Computed values

## Sr2Ga3 (Cmcm), neutral H interstitial, 50-atom cell, Sr-rich
SevenNet-0 (machine-learned potential) results
defect formation energy: -0.5 eV

## Sn2Si5Ge7 (P1), neutral Ge vacancy (site 7 of 7), 28-atom cell, from the pure elements
r2SCAN+rVV10 results
defect formation energy: 2.3 eV

## Ba2 Pd4 Sc1 Sn3 (P4̄m2, #115), point defect V_Pd⁰ (site 3 of 3), 30-atom cell, chemical potentials of the pure elements
DFT-r2SCAN results
defect formation energy: 1.9 eV

## Ir3 Y5 (Cc, #9), point defect Ir_Y⁰ (6-fold site), Y-rich limit, 32-atom supercell
DFT-PBEsol results
defect formation energy: 2.6 eV